{"formula": "trigonal Mg1 S3 Zn2", "sg": "P3m1, no. 156", "case": "+3% biaxial strain in the (0001) plane, other dimensions held", "xc": "PBE0", "theoretical lowest direct bandgap [eV]": 4.128}
{"formula": "monoclinic Fe3 La2 Ru3 Si4", "sg": "P2/m, no. 10", "xc": "DFT (r2SCAN)", "net magnetic moment μ [μB/atom]": 0.44}
{"formula": "monoclinic Br1 Ge4 I1 P2", "sg": "Cm, no. 8", "case": "on the lattice of Ge4As2BrI", "xc": "DFT (PBEsol)", "average nearest-neighbor distance [angstrom]": 2.628, "mean bond length between the P site and its 6 nearest neighbours [angstrom]": 2.712}
{"formula": "B2NP", "sg": "P-3m1", "xc": "DFT (LDA)", "volume per atom [Å³/atom]": 7.5}
{"formula": "monoclinic Hf1 Ni1 Ru2 Si4", "sg": "Pm, no. 6", "case": "+1% uniaxial strain along [001], other dimensions held", "xc": "DFT (r2SCAN)", "DOS near E_F (about ±0.2 eV) [states/eV per atom]": 0.296, "strain energy E_s [meV atom⁻¹]": 1.342, "σ (uniaxial, tension positive) [GPa]": 3.112}
{"formula": "CdZnO2", "sg": "P3m1", "xc": "HSE03", "theoretical lowest direct bandgap [eV]": 1.222}
{"formula": "rhombohedral Mg1 O2 Zn1", "sg": "R-3m, no. 166", "case": "-1.5% biaxial strain in the (0001) plane, other dimensions held", "xc": "DFT (LDA)", "average nearest-neighbor distance [angstrom]": 2.066, "distance from zinc to the closest atom in its first coordination shell [angstrom]": 2.097, "maximum first-shell bond length around zinc [angstrom]": 2.097}
{"formula": "rhombohedral Cr3 N1 Ti1", "sg": "R-3m, no. 166", "xc": "DFT (PBE)", "formation energy [eV atom⁻¹]": -0.27}
{"formula": "Cs2 S1", "case": "sheet", "xc": "hybrid DFT (HSE06)", "ionization potential (IP) [eV]": 2.69}
{"formula": "trigonal Hg1 Te1", "sg": "P3_221, no. 154", "xc": "GW (G0W0@PBE)", "theoretical lowest direct bandgap [eV]": 1.196, "measured": "Hg1 Te1 (F-43m): band gap = 0.0 eV (300 K)"}
{"formula": "monoclinic Co3 Ir3 Mo1 Nb1", "sg": "Pm, no. 6", "xc": "DFT (r2SCAN)", "net magnetic moment μ [μB/atom]": 0.37}
{"formula": "orthorhombic Fe1 Li1 O4 P1", "sg": "Fdd2, no. 43", "case": "no spin", "xc": "LAK", "remark": "doubtful: it includes the strain energy of another functional's geometry", "ΔE relative to the FM-initialized calculation [meV per Fe atom]": 2275}
{"formula": "TiSiO4", "sg": "C2", "case": "+1% biaxial strain in the (010) plane", "xc": "WC", "theoretical lowest direct bandgap [eV]": 3.445}
{"formula": "trigonal Ge3 Sn1", "sg": "P3m1, no. 156", "case": "+1.5% shear strain between [1-100] and [0001]", "xc": "MACE-MPA-0 (machine-learned potential)", "strain energy E_s [meV atom⁻¹]": 0.525, "shear stress σ_s [GPa]": 0.426}
{"formula": "rhombohedral Ge7 Sn1", "sg": "R3m, no. 160", "case": "+3% biaxial strain in the (0001) plane", "xc": "DFT (PBE)", "DOS near E_F (about ±0.2 eV) [states/eV per atom]": 0.079, "strain energy E_s [meV atom⁻¹]": 16.70, "average in-plane stress (tensile positive) [GPa]": 3.211}
{"formula": "monoclinic Cu1 Fe11 O17", "sg": "Cm, no. 8", "xc": "DFT (r2SCAN)", "largest single-site spin moment (m_max) [μB]": 4.060}